When copper bound at the aluminum site in silica of chabazite topology with 3 Ge is calculated with PBE-D3, the E_b(N₂) is 63.5 kJ mol⁻¹, the E_b(CO₂) is 37.4 kJ mol⁻¹, the density is 1.87 g/cm³ and the diameter of the largest sphere that can pass through the pores is 3.1 Å.